First-principles data

r2SCAN gives rhombohedral ScGaN2 (10-10) (R-3m) (t_film = 4.5 Å) an ionisation energy of 3.0 eV.

vdW-DF gives orthorhombic FeCoPt2O6 (Cmmm) (remark: doubtful: it includes the strain energy of another functional's geometry) an alloy formation enthalpy from the Cmmm parent compounds CoPtO3 and FePtO3 of -20.58 meV per atom.

LDA predicts that monoclinic K2PtTeSe (C2/m) (remark: doubtful: it includes the strain energy of another functional's geometry) has an alloy formation enthalpy from the Immm parent compounds K2PtTe2 and K2PtSe2 of 15.43 meV per atom.

HSE06 predicts that substitutional As on the Te site (As_{Te}) in triclinic Pb4S2SeTe (P-1) (1 out of 4) has a theoretical maximum gap around the Fermi energy of 0.696 eV and a theoretical gap between the highest occupied and lowest unoccupied levels of 0.000 eV.